We ran PET-OMAD-S (machine-learned potential) on ordered Sr1.5Ca0.5NBr (Pm) and found that its transverse wave speed cT in a polycrystalline solid is 2.650 km/s and its Debye temperature from elastic wave velocities is 308.4 K.